a-InGaZnO₄ (low density, 5.24 g/cc), O atom (bonded to 2 Ga and 1 Zn; 3.77 Å from the defect) at interstitial H (charge -1; as a hydroxyl; nearest metals Ga at 2.4 Å, Zn at 2.5 Å, Ga at 2.6 Å, Zn at 2.6 Å and Zn at 3.0 Å) / HSE06 on r2SCAN geometries (remark: such values missed their lab check; a learned potential made the glass; metals trap two of the electrons, and in HSE06 such forms are almost never as stable as charge +1; includes a lasting rearrangement of the glass) / ¹⁷O C_Q: 5.50 MHz